r²SCAN run on Mg5CuAu6 (space group Immm) finished: bare intraband plasma frequency ħω_p = 7.74 eV, smallest principal value of unscreened ħω_p = 7.37 eV, quasi-static Q_LSPR (−ε1/ε2) at 633 nm = 1.7, opaque-surface solar absorptance α_sol = 16 %, light transmittance τv of a 10 nm layer = 25 %, spectral extent of optical hyperbolicity = 0.00 eV
r²SCAN run on Gd4Ni13C4 (space group Cmmm, #65) finished: bulk elastic modulus = 167 GPa